Ta2O5 (space group I4/mmm) by LDA → relative energy E_rel (reference: C2/m structure) 172.2 meV/atom
CaIrO3-type Ga2O3 by GFN1-xTB (tight binding) → relative energy E_rel (reference: C2/m structure) 351.8 meV/atom